crystal  symmetry  method  remark  result
Cm2CoB3  P6/mmm  DFT-r2SCAN  the magnetic order is undecided  largest atom-resolved magnetic moment 6.69 μB; volume magnetization μ0M 0.87 T; Fermi-level spin polarization magnitude 15 %; energy of the lowest non-ferromagnetic order relative to the ferromagnetic state -8 meV per magnetic atom
Zn3MnFe8S16  P-42_1c  DFT-r2SCAN  -  largest atom-resolved magnetic moment 4.04 μB; volume magnetization μ0M 0.10 T; energy of the lowest non-ferromagnetic order relative to the ferromagnetic state -481 meV per magnetic atom